Calculated properties

r2SCAN+rVV10 run on Cl4Mo3N4S7 (P1) finished: E_form = -0.62 eV/atom
r2SCAN+U+rVV10 run on LaMnO4Sr (Cmmm) finished: E_form = -3.05 eV/atom
PBE run on CoF6LiPd (P-31c) finished: E_form = -1.84 eV/atom
r2SCAN run on Au2K4O (P-62m) finished: E_form = -0.61 eV/atom
r2SCAN run on Al3LaPt2 (Cmcm) finished: E_form = -1.06 eV/atom
r2SCAN0 run on LiBeF3 (R-3c) finished: E_form = -3.38 eV/atom [experimental value: LiBeF3 (phase not stated): formation enthalpy = -394.5 kcal/mol (298 K)]
r2SCAN+rVV10 run on AgBr3K (C2/m) finished: E_form = -1.00 eV/atom
HSE06 run on Ac3AgHfS7 (P63) finished: E_form = -1.99 eV/atom
PBE run on MgCr2O7 (magnesium bichromate) (Pm) finished: E_form = -1.93 eV/atom
r2SCAN run on ordered CoIn0.2Ga0.8 (P4/mmm) finished: E_form = -0.10 eV/atom
HSE06 run on FeRbTe2 (I-4m2) finished: E_form = -0.59 eV/atom
r2SCAN+U run on Fe7O12Ti (R3m) finished: E_form = -1.88 eV/atom
r2SCAN run on KTa2Se6 (C2/m) finished: E_form = -0.87 eV/atom
HSE06 run on LuAc2ScO6 (C2/m) finished: E_form = -3.47 eV/atom
r2SCAN run on C2NU4 (R-3m) finished: E_form = -0.49 eV/atom
PBE run on Fe3Mn (P63/mmc) finished: E_form = 0.01 eV/atom
r2SCAN run on FeNa2O6Os (P21/c) finished: E_form = -1.52 eV/atom
r2SCAN run on Li3NpN3 (Pm-3m) finished: E_form = -1.08 eV/atom
r2SCAN run on K9Pb (R-3) finished: E_form = -0.04 eV/atom
r2SCAN+U run on AlLi3Mo2O6 (P1) finished: E_form = -2.33 eV/atom
r2SCAN+rVV10 run on SO3 (sulfuric anhydride) (P31) finished: E_form = -1.14 eV/atom [experimental value: SO3 (phase not stated): formation enthalpy = -454.51 kJ/mol (298.15 K)]
r2SCAN run on ordered Cs0.25K0.5Li0.25Se (I4/mcm) finished: E_form = -1.07 eV/atom
r2SCAN+rVV10 run on BrH2O2Sc (C2/c) finished: E_form = -2.06 eV/atom
r2SCAN run on ordered Ba0.5Sr0.5GeO3 (Fm-3m) finished: E_form = -2.36 eV/atom